Calculated properties

1. Si (elemental silicon) [No. 227], V substituting for Si at an intrinsic stacking fault (ISF) on (111), charge state +1: PBEsol on r2SCAN geometries (remark: not checked against measurements; the charge may not stay on the guest; the cell has no gap, so the charge may not stay on the guest) segregation energy at the site closest to the fault plane (negative = bound) 0.048 eV, minimum segregation energy among sites near the fault, negative if attractive 0.022 eV